Computed values

Within r2SCAN, an O atom (bonded to 1 In and 3 Zn; 3.64 Å from the defect) at an O vacancy (charge +2; the missing O was bonded to 1 In, 1 Ga and 2 Zn; nearest metals Zn at 2.1 Å, In at 2.2 Å, Zn at 2.3 Å, Ga at 2.6 Å and Ga at 3.6 Å) in a-InGaZnO4 model prepared by cooling at 3 K/ps (remark: not checked against measurements; a learned potential made the glass; includes a lasting rearrangement of the glass; without the cell's charged background, about 0.2 eV higher per unit of positive charge; with the core hole its sign may differ) is found to have an initial-state O 1s binding-energy shift (relative to its element's mean in the defect-free film) of -0.25 eV and an initial-state O 1s binding-energy shift (relative to the same atom without the defect) of -0.47 eV.

An O atom (bonded to 3 In and 1 Ga at 2.11 to 2.23 Å) in amorphous In-Ga oxide (In:Ga = 2:1) (defect-free, quenched sample 1) was studied in HSE06 on r2SCAN geometries (remark: such values missed their lab check; a learned potential made the glass), where its quadrupole coupling C_Q of ¹⁷O equals 1.64 MHz.

Within LAK on r2SCAN geometries, an O atom (bonded to 1 In, 1 Ga and 1 Zn; 2.99 Å from the defect) at interstitial H (charge -1; as H on metal; nearest metals Ga at 1.6 Å, In at 2.2 Å, Zn at 3.2 Å, Zn at 3.3 Å and Zn at 3.3 Å) in a-InGaZnO (In:Ga:Zn = 3:1:2) (remark: such values missed their lab check; a learned potential made the glass; usually not the lowest form at this charge) is found to have a quadrupole coupling C_Q of ¹⁷O of 3.60 MHz.

Cl migration by the interstitial mechanism in ScAl in Pm-3m (under 1 bar of Cl2, as if the solution stayed dilute and no compound formed) was studied in PBEsol + harmonic transition-state theory on rescaled r2SCAN geometries and vibrations (remark: not checked against measurements), where its log10 of the permeability in atoms/(m s) (100 °C) equals -10.3, its log10 of the permeability in atoms/(m s) (400 °C) equals 2.3 and its log10 of the permeability in atoms/(m s) (800 °C) equals 8.2.

Within r2SCAN-D4//PBE0-D3(BJ), the gas-phase reaction Al(OtBu)3 + H2O → Al(OH)(OtBu)2 + tBuOH (remark: not checked against measurements; the saddle lies below the separated products; the reactants first form a complex; the barrier from the reactants' complex may be much higher) is found to have an activation enthalpy at 298 K (one step, from separated reactants) of -74.3 kJ/mol.

Within PBEsol, monoclinic Ca4Hf3O10 in P2_1/c, monoclinic (remark: this method missed its lab check; the Ruddlesden-Popper cell can't hold tilts that may lower it) is found to have a calculated band gap of 4.54 eV.

An H atom (neighbours In at 1.76 Å (which has 5 O), Zn at 1.90 Å (3 O); nearest O at 2.60 and 2.82 Å; H at 2.15 Å) at an O vacancy holding two H (charge 0; as two H on metals; the missing O was bonded to 2 In and 2 Zn; nearest metals Zn at 1.8 Å, In at 2.2 Å, In at 2.4 Å, Zn at 3.0 Å and Ga at 3.4 Å) in a-InGaZnO (In:Ga:Zn = 1:1:2) was studied in r2SCAN (remark: such values missed their lab check, which had only other elements; a learned potential made the glass), where its quadrupole coupling C_Q of ²H equals 0.069 MHz and its field-gradient asymmetry η equals 0.08.

extra H atom at an interstitial site near the amorphous Al2O3/amorphous InGaZnO4 interface (host a-InGaZnO4, depth from interface 1: 2.1 Å, bonded neighbors: 1 O at q = +1, 1 Zn at q = -1) was studied in r2SCAN (remark: one site in one model; shallow levels aren't counted), where its stable charge across the gap of amorphous InGaZnO4 equals 1 e.

Within PBEsol, the (223) surface of NiSi2 (fluorite structure, unreconstructed, terrace ending in a whole Si-Ni-Si layer, vicinal to (111), second lowest-energy edge termination in PBEsol at midway chemical potentials, whose least coordinated atom is Si with 5 neighbours, with 1 more Si atom per period than the crystal and its terraces would have) (remark: not checked against measurements) is found to have a surface energy (chemical potentials midway between the pure elements' limits) of 1.45 J/m2.

Fe(C2H3N3)(H2O)5²⁺ (aq) (octahedral, quintet, ligand bound by 1 ring N, protonated at ring N; ligand, in any protonation state: 1,2,4-triazole) was studied in ωB97M-V/SMD//B3LYP-D4 with no outer waters, where its intrinsic atomic orbital charge on Fe equals 1.43 e, its intrinsic atomic orbital charge on the 1,2,4-triazole ligand equals 0.13 e, its mean intrinsic atomic orbital charge per water ligand equals 0.09 e, its intrinsic atomic orbital charge on the most positive H equals 0.434 e and its spin population on Fe equals 3.79.

wurtzite AlN with Be on 16.7% of the cation sites and Ti on 16.7% of the cation sites (stress-free, one quasi-random Al32Be8Ti8N48 cell) was studied in r2SCAN+rVV10, where its effective coordination number of Al equals 4.0, its mean bond length of Al equals 1.885 Å, its effective coordination number of Be equals 3.7, its mean bond length of Be equals 1.802 Å, its effective coordination number of Ti equals 3.9 and its mean bond length of Ti equals 1.914 Å.

the gas-phase DI channel e⁻ + MoF3Cl → 2e⁻ + MoF2Cl⁺ + F was studied in r2SCAN-D4//ωB97X-D3(BJ) (remark: not checked against measurements), where its thermochemical threshold energy at 0 K equals 13.83 eV.